DFT results

| crystal | space group | method | result |
|---|---|---|---|
| Mg3NiRh2Zn3 | P-62m, #189 | r2SCAN | plasma frequency 5.21 eV; rms Fermi velocity 6.54 ×10⁵ m/s; resistivity times mean free path 13.1 ×10⁻¹⁶ Ω m²; lowest plasma frequency 4.25 eV; highest plasma frequency 5.63 eV; resistivity times mean free path along best axis 11.5 ×10⁻¹⁶ Ω m² |
| CoLa4SbSn | Cmcm, #63 | r2SCAN | plasma frequency 2.24 eV; rms Fermi velocity 3.50 ×10⁵ m/s; resistivity times mean free path 37.2 ×10⁻¹⁶ Ω m²; lowest plasma frequency 1.55 eV; highest plasma frequency 2.55 eV; resistivity times mean free path along best axis 29.1 ×10⁻¹⁶ Ω m² |
| HfFeNiAl | F-43m | r2SCAN | plasma frequency 3.66 eV; rms Fermi velocity 4.11 ×10⁵ m/s; resistivity times mean free path 15.5 ×10⁻¹⁶ Ω m² |
| Sr3Ag2Sn | Cmmm | r2SCAN | plasma frequency 3.72 eV; rms Fermi velocity 6.89 ×10⁵ m/s; resistivity times mean free path 26.1 ×10⁻¹⁶ Ω m²; lowest plasma frequency 2.78 eV; highest plasma frequency 5.07 eV; resistivity times mean free path along best axis 14.8 ×10⁻¹⁶ Ω m² |
| Ni9PrSi2 | I41/amd, #141 | r2SCAN | plasma frequency 2.75 eV; rms Fermi velocity 2.50 ×10⁵ m/s; resistivity times mean free path 18.3 ×10⁻¹⁶ Ω m²; lowest plasma frequency 2.21 eV; highest plasma frequency 3.59 eV; resistivity times mean free path along best axis 11.8 ×10⁻¹⁶ Ω m² |
| CaCo2Ga | Pmma | r2SCAN | plasma frequency 4.33 eV; rms Fermi velocity 5.01 ×10⁵ m/s; resistivity times mean free path 15.7 ×10⁻¹⁶ Ω m²; lowest plasma frequency 3.98 eV; highest plasma frequency 4.84 eV; resistivity times mean free path along best axis 11.6 ×10⁻¹⁶ Ω m² |
| Ge2Sc3 | R-3, #148 | r2SCAN | plasma frequency 1.43 eV; rms Fermi velocity 1.69 ×10⁵ m/s; resistivity times mean free path 43.8 ×10⁻¹⁶ Ω m²; lowest plasma frequency 1.13 eV; highest plasma frequency 1.55 eV; resistivity times mean free path along best axis 38.9 ×10⁻¹⁶ Ω m² |
| B4MgPt12 | Im-3, #204 | r2SCAN | plasma frequency 2.76 eV; rms Fermi velocity 3.13 ×10⁵ m/s; resistivity times mean free path 23.3 ×10⁻¹⁶ Ω m² |
| YZrPd2 | Amm2 | r2SCAN | plasma frequency 3.75 eV; rms Fermi velocity 4.09 ×10⁵ m/s; resistivity times mean free path 15.2 ×10⁻¹⁶ Ω m²; lowest plasma frequency 3.60 eV; highest plasma frequency 3.90 eV; resistivity times mean free path along best axis 14.1 ×10⁻¹⁶ Ω m² |
| AsBa2Co4Ge3 | Amm2, #38 | r2SCAN | plasma frequency 2.27 eV; rms Fermi velocity 3.97 ×10⁵ m/s; resistivity times mean free path 39.0 ×10⁻¹⁶ Ω m²; lowest plasma frequency 1.29 eV; highest plasma frequency 2.91 eV; resistivity times mean free path along best axis 25.5 ×10⁻¹⁶ Ω m² |
| BSb3Ti5 | P63/mcm, #193 | r2SCAN | plasma frequency 2.17 eV; rms Fermi velocity 2.93 ×10⁵ m/s; resistivity times mean free path 31.9 ×10⁻¹⁶ Ω m²; lowest plasma frequency 2.09 eV; highest plasma frequency 2.32 eV; resistivity times mean free path along best axis 27.7 ×10⁻¹⁶ Ω m² |
| Ge3Te4 | R-3m, #166 | r²SCAN+rVV10 | plasma frequency 4.29 eV; rms Fermi velocity 5.63 ×10⁵ m/s; resistivity times mean free path 16.6 ×10⁻¹⁶ Ω m²; lowest plasma frequency 3.42 eV; highest plasma frequency 4.66 eV; resistivity times mean free path along best axis 15.0 ×10⁻¹⁶ Ω m² |